{"compound": "C_Si near the 4H-SiC(1-100)/SiO2 interface", "system": "1.1 Å into the 4H-SiC from interface 1, at a site bonded to 3 C + 1 O", "method": "TASK", "remark": "one site in one model; shallow levels aren't counted", "lowest-energy charge state throughout the 4H-SiC gap [e]": 0.00}